HSE06 predicts that hexagonal Mg2Sn3O8 (P63mc) has a magnetic moment per atom of 0.00 Bohr magnetons per atom.